First-principles data

α-quartz SiO2 (P3_221, no. 154), lead-on-silicon substitution, charge +1, spin 1/2, about C1 symmetry, nucleus: Si with 4 O at 1.60 to 1.64 Å, 3.35 Å from the atom with the most spin | HSE (remark: HSE06, which gave the structure, may spread the hole too far; the isotropic part lacks core polarization) | ²⁹Si a_iso 2.52 MHz | A_dip(²⁹Si) (A∥ = A_iso + 2A_dip) -0.44 MHz
amorphous InGaZnO4 (cooled at 3 K/ps), O atom (bonded to 1 In and 2 Ga; 2.28 Å from the defect) at an O vacancy (charge 0; the missing O was bonded to 2 In, 1 Ga and 1 Zn; nearest metals Ga at 1.5 Å, Zn at 1.8 Å, In at 2.0 Å, In at 2.5 Å and Zn at 3.3 Å) | LAK on r2SCAN geometries (remark: such values missed their lab check; a learned potential made the glass) | ¹⁷O QCC (C_Q) 4.42 MHz